{"compound": "Mg₂Cd₂SSeTe₂", "space_group": "#25", "system": "(001) plane strained biaxially by -0.5%", "method": "r2SCAN meta-GGA", "lattice constant a [Å]": 4.374, "lattice parameter b [Å]": 8.794, "unit cell dimension c [Å]": 6.180, "ρ [g/cm3]": 4.468, "average distance from each atom to its closest neighbor [Å]": 2.608, "shortest Mg nearest-neighbour distance [Å]": 2.499}
{"compound": "Hg2Ga2SSe3", "system": "sheet, on the lattice of In2Ga2SSe3", "method": "r2SCAN meta-GGA", "remark": "doubtful", "E_vac − E_F [eV]": 6.24}